Calculated properties

Ti₃ZrO₈ in C222, #21, under uniaxial strain of +2% in the [001] direction
functional: MACE-MPA-0 (machine-learned potential)
total energy per atom referenced to zero strain: 2.627 meV atom⁻¹
uniaxial stress (+ tensile, − compressive): 3.345 GPa

delafossite InCuO₂ in R-3m, #166, under uniaxial strain of -3% in the [0001] direction
functional: PET-OMat-S+D3(BJ) (machine-learned potential)
total energy per atom referenced to zero strain: 9.457 meV atom⁻¹
uniaxial stress (+ tensile, − compressive): -7.203 GPa

Y₄AsO₄Cl in P2/m, #10, +1% strain along the [010] axis, no transverse cell relaxation
functional: r2SCAN
total energy per atom referenced to zero strain: 0.854 meV atom⁻¹
uniaxial stress (+ tensile, − compressive): 1.821 GPa

Mo₂ZrO₈ in P-3m1, #164, -0.75% (0001) biaxial strain
functional: PET-OMat-S+D3(BJ) (machine-learned potential)
total energy per atom referenced to zero strain: 0.611 meV atom⁻¹
mean in-plane stress σ_∥ (positive = tensile): -0.791 GPa

YVAs2 in P4/mmm, +3% biaxial strain in the (001) plane, other dimensions held
functional: MACE-MPA-0 (machine-learned potential)
total energy per atom referenced to zero strain: 20.74 meV atom⁻¹
mean in-plane stress σ_∥ (positive = tensile): 4.861 GPa

C, two-dimensional crystal, biaxially strained in plane by +0.5%
functional: HSE06
remark: doubtful: it includes the strain energy of another functional's geometry
total energy per atom referenced to zero strain: 2.970 meV atom⁻¹

Ti₃TaSi₂Ge₂ in Pmmm, #47, -4.5% (100) biaxial strain, out-of-plane dimension fixed
functional: PBE
total energy per atom referenced to zero strain: 67.69 meV atom⁻¹
mean in-plane stress σ_∥ (positive = tensile): -16.26 GPa

GeSi₃ in P2/m, #10, -1.6% (100) biaxial strain
functional: r2SCAN
total energy per atom referenced to zero strain: 7.624 meV atom⁻¹
mean in-plane stress σ_∥ (positive = tensile): -3.753 GPa

rock-salt HfN in Fm-3m, -3% biaxial strain in the (001) plane
functional: r2SCAN
remark: doubtful
total energy per atom referenced to zero strain: 51.94 meV atom⁻¹

vacancy-ordered layered perovskite Bi₂Cs₃Br₉, +4.5% strain along the [1-100] axis, no transverse cell relaxation
functional: PET-MAD-S 1.6 (machine-learned potential)
total energy per atom referenced to zero strain: 3.987 meV atom⁻¹
uniaxial stress (+ tensile, − compressive): 0.686 GPa

SnO2 in P3121, +1% biaxial strain in the (10-10) plane, other dimensions held
functional: PBEsol
total energy per atom referenced to zero strain: 0.559 meV atom⁻¹
mean in-plane stress σ_∥ (positive = tensile): 0.397 GPa

Ir₃RhO₈ in Cmmm, #65, [001]–[010] shear strain: +2.25%
functional: MACE-MPA-0 (machine-learned potential)
total energy per atom referenced to zero strain: 1.658 meV atom⁻¹
shear stress: 2.134 GPa

NiSi₂ in Fm-3m, #225, -2.4% (110) biaxial strain, out-of-plane dimension fixed
functional: GFN1-xTB (tight binding)
total energy per atom referenced to zero strain: 11.72 meV atom⁻¹
mean in-plane stress σ_∥ (positive = tensile): -5.651 GPa

Ga₃InY₂N₆ in P31m, #157, -3% (0001) biaxial strain, out-of-plane dimension fixed
functional: PET-MAD-S 1.6 (machine-learned potential)
total energy per atom referenced to zero strain: 25.47 meV atom⁻¹
mean in-plane stress σ_∥ (positive = tensile): -10.17 GPa

NbScBa₂O₆ in P4/mmm, #123, under uniaxial strain of +3% in the [110] direction
functional: PET-OMat-S (machine-learned potential)
total energy per atom referenced to zero strain: 8.839 meV atom⁻¹
uniaxial stress (+ tensile, − compressive): 6.453 GPa

CdHgSTe in P3m1, +1% uniaxial strain along [0001], other dimensions held
functional: SevenNet-0+D3(BJ) (machine-learned potential)
total energy per atom referenced to zero strain: 0.603 meV atom⁻¹
uniaxial stress (+ tensile, − compressive): 0.631 GPa

Cu₃Pt₂Co₃ in P-4m2, #115, under uniaxial strain of +1.5% in the [001] direction
functional: MACE-MPA-0 (machine-learned potential)
total energy per atom referenced to zero strain: 1.069 meV atom⁻¹
uniaxial stress (+ tensile, − compressive): 1.834 GPa

Al₄As₃Sb in Cm, #8, -0.5% (010) biaxial strain
functional: GFN1-xTB (tight binding)
total energy per atom referenced to zero strain: 0.378 meV atom⁻¹
mean in-plane stress σ_∥ (positive = tensile): -0.553 GPa

10H-ZnS in P6₃mc, #186, -0.8% (10-10) biaxial strain
functional: PBEsol
total energy per atom referenced to zero strain: 1.357 meV atom⁻¹
mean in-plane stress σ_∥ (positive = tensile): -1.198 GPa

GeSiO4 in Cmmm, +1.12% shear strain between [001] and [100]
functional: PBEsol
total energy per atom referenced to zero strain: 0.716 meV atom⁻¹
shear stress: 2.367 GPa

Ag₃LiCl₄ in P-43m, #215, -3% (001) biaxial strain, out-of-plane dimension fixed
functional: PBE
total energy per atom referenced to zero strain: 9.480 meV atom⁻¹
mean in-plane stress σ_∥ (positive = tensile): -1.952 GPa

AuAg₃Mg₄ in Im-3m, #229, -2.25% (001) biaxial strain, out-of-plane dimension fixed
functional: PBEsol
remark: doubtful: the k-mesh, or the interpolation on it, may be too coarse
total energy per atom referenced to zero strain: 10.47 meV atom⁻¹

Ge₄S₂SeTe in Cm, #8, under uniaxial strain of -1.5% in the [001] direction
functional: PET-OMAD-S (machine-learned potential)
total energy per atom referenced to zero strain: 0.895 meV atom⁻¹
uniaxial stress (+ tensile, − compressive): -0.788 GPa

PtSn4 in Ccce, -1% biaxial strain in the (001) plane
functional: MACE-MPA-0 (machine-learned potential)
total energy per atom referenced to zero strain: 1.614 meV atom⁻¹
mean in-plane stress σ_∥ (positive = tensile): -1.072 GPa